{"formula": "BaAu4Sn12 intermetallic", "sg": "Im-3", "xc": "r²SCAN", "second-order elastic constant C11 [GPa]": 112, "second-order elastic constant C12 [GPa]": 44.6, "second-order elastic constant C44 [GPa]": 23.6}
{"formula": "PbSe3", "sg": "P21/m", "xc": "r2SCAN+rVV10", "second-order elastic constant C44 [GPa]": 20.0, "second-order elastic constant C55 [GPa]": 4.2, "second-order elastic constant C66 [GPa]": 9.0, "second-order elastic constant C15 [GPa]": -4.0, "second-order elastic constant C25 [GPa]": 0.9, "second-order elastic constant C35 [GPa]": -1.3}
{"formula": "lithium beryllium hydride (Li2BeH4)", "sg": "P21/c", "xc": "r²SCAN", "second-order elastic constant C11 [GPa]": 57.2, "second-order elastic constant C12 [GPa]": 11.3, "second-order elastic constant C13 [GPa]": 12.5, "second-order elastic constant C22 [GPa]": 66.1, "second-order elastic constant C23 [GPa]": 24.9, "second-order elastic constant C33 [GPa]": 46.7}
{"formula": "nickel manganese selenide (Ni3MnSe4)", "sg": "P-43m", "xc": "r²SCAN", "second-order elastic constant C11 [GPa]": 70.1, "second-order elastic constant C12 [GPa]": 24.9, "second-order elastic constant C44 [GPa]": 19.4}
{"formula": "C15H9N3O2", "sg": "P-1", "xc": "r2SCAN+rVV10", "second-order elastic constant C45 [GPa]": -2.1, "second-order elastic constant C46 [GPa]": -3.0, "second-order elastic constant C56 [GPa]": 0.9}
{"formula": "Ti5Nb3", "sg": "Pmm2", "xc": "r²SCAN", "second-order elastic constant C11 [GPa]": 182, "second-order elastic constant C12 [GPa]": 97.8, "second-order elastic constant C13 [GPa]": 90.4, "second-order elastic constant C22 [GPa]": 181, "second-order elastic constant C23 [GPa]": 94.1, "second-order elastic constant C33 [GPa]": 163}
{"formula": "NaGdCoWO6", "sg": "P21", "xc": "r2SCAN+U", "second-order elastic constant C11 [GPa]": 225, "second-order elastic constant C12 [GPa]": 104, "second-order elastic constant C13 [GPa]": 101, "second-order elastic constant C22 [GPa]": 227, "second-order elastic constant C23 [GPa]": 104, "second-order elastic constant C33 [GPa]": 221}
{"formula": "CoMnP4O12", "sg": "C2/c", "xc": "r2SCAN+U", "second-order elastic constant C11 [GPa]": 78.4, "second-order elastic constant C12 [GPa]": 39.3, "second-order elastic constant C13 [GPa]": 41.3, "second-order elastic constant C22 [GPa]": 131, "second-order elastic constant C23 [GPa]": 60.8, "second-order elastic constant C33 [GPa]": 85.9}
{"formula": "bismuth tin selenide (BiSnSe3)", "sg": "P21/m", "xc": "r2SCAN+rVV10", "second-order elastic constant C46 [GPa]": 5.3}
{"formula": "YMgZn11 intermetallic", "sg": "C2/m", "xc": "r²SCAN", "second-order elastic constant C11 [GPa]": 125, "second-order elastic constant C12 [GPa]": 58.3, "second-order elastic constant C13 [GPa]": 47.6, "second-order elastic constant C22 [GPa]": 147, "second-order elastic constant C23 [GPa]": 67.6, "second-order elastic constant C33 [GPa]": 153}
{"formula": "CoSi4", "sg": "I4/mmm", "xc": "r²SCAN", "second-order elastic constant C11 [GPa]": 267, "second-order elastic constant C12 [GPa]": 84.6, "second-order elastic constant C13 [GPa]": 79.0, "second-order elastic constant C33 [GPa]": 390, "second-order elastic constant C44 [GPa]": 105, "second-order elastic constant C66 [GPa]": 73.1}
{"formula": "titanium tantalum niobium carbide (TiTa2NbC4)", "sg": "P2/m", "xc": "r²SCAN", "second-order elastic constant C11 [GPa]": 599, "second-order elastic constant C12 [GPa]": 153, "second-order elastic constant C13 [GPa]": 181, "second-order elastic constant C22 [GPa]": 605, "second-order elastic constant C23 [GPa]": 180, "second-order elastic constant C33 [GPa]": 575}
{"formula": "CaPtAl6 intermetallic", "sg": "P4/mmm", "xc": "r²SCAN", "second-order elastic constant C11 [GPa]": 145, "second-order elastic constant C12 [GPa]": 35.5, "second-order elastic constant C13 [GPa]": 69.5, "second-order elastic constant C33 [GPa]": 132, "second-order elastic constant C44 [GPa]": 49.7, "second-order elastic constant C66 [GPa]": 37.4}
{"formula": "YbMgNiH4", "sg": "P213", "xc": "r²SCAN", "second-order elastic constant C11 [GPa]": 90.3, "second-order elastic constant C12 [GPa]": 36.1, "second-order elastic constant C44 [GPa]": 39.8}
{"formula": "NaIO3", "sg": "Pnma", "xc": "r²SCAN", "second-order elastic constant C11 [GPa]": 68.4, "second-order elastic constant C12 [GPa]": 17.4, "second-order elastic constant C13 [GPa]": 16.7, "second-order elastic constant C22 [GPa]": 43.9, "second-order elastic constant C23 [GPa]": 30.2, "second-order elastic constant C33 [GPa]": 73.7}
{"formula": "manganese tantalum fluoride (MnTa2F12)", "sg": "P-1", "xc": "r2SCAN+U+rVV10", "second-order elastic constant C24 [GPa]": 0.5, "second-order elastic constant C25 [GPa]": 0.1, "second-order elastic constant C26 [GPa]": 0.8, "second-order elastic constant C34 [GPa]": 0.4, "second-order elastic constant C35 [GPa]": -3.5, "second-order elastic constant C36 [GPa]": 2.3}
{"formula": "Ga8Al3 intermetallic", "sg": "C2/m", "xc": "r²SCAN", "second-order elastic constant C46 [GPa]": -1.7}
{"formula": "BaZnSe2", "sg": "Pnma", "xc": "r2SCAN+rVV10", "second-order elastic constant C11 [GPa]": 53.7, "second-order elastic constant C12 [GPa]": 24.8, "second-order elastic constant C13 [GPa]": 38.2, "second-order elastic constant C22 [GPa]": 78.3, "second-order elastic constant C23 [GPa]": 28.2, "second-order elastic constant C33 [GPa]": 60.7}
{"formula": "C15H12BrNO", "sg": "P21", "xc": "r2SCAN+rVV10", "second-order elastic constant C11 [GPa]": 32.4, "second-order elastic constant C12 [GPa]": 5.2, "second-order elastic constant C13 [GPa]": 6.2, "second-order elastic constant C22 [GPa]": 15.5, "second-order elastic constant C23 [GPa]": 13.4, "second-order elastic constant C33 [GPa]": 16.1}
{"formula": "Y4As2TeSe", "sg": "P2/m", "xc": "r2SCAN+rVV10", "second-order elastic constant C44 [GPa]": 66.0, "second-order elastic constant C55 [GPa]": 65.9, "second-order elastic constant C66 [GPa]": 52.3, "second-order elastic constant C15 [GPa]": -23.4, "second-order elastic constant C25 [GPa]": 23.1, "second-order elastic constant C35 [GPa]": 0.9}
{"formula": "AsSF", "sg": "P21/m", "xc": "r2SCAN+rVV10", "second-order elastic constant C11 [GPa]": 33.5, "second-order elastic constant C12 [GPa]": 4.2, "second-order elastic constant C13 [GPa]": 9.4, "second-order elastic constant C22 [GPa]": 135, "second-order elastic constant C23 [GPa]": 12.0, "second-order elastic constant C33 [GPa]": 17.1}
{"formula": "calcium silver palladium fluoride (CaAgPdF6)", "sg": "C2/c", "xc": "r²SCAN", "second-order elastic constant C46 [GPa]": -1.6}
{"formula": "RbAl3P6O20", "sg": "C2221", "xc": "r²SCAN", "second-order elastic constant C44 [GPa]": 33.4, "second-order elastic constant C55 [GPa]": 42.7, "second-order elastic constant C66 [GPa]": 38.0}
{"formula": "orthorhombic CrVO4", "sg": "Cmcm", "xc": "r2SCAN+U", "second-order elastic constant C44 [GPa]": 81.6, "second-order elastic constant C55 [GPa]": 64.0, "second-order elastic constant C66 [GPa]": 56.0}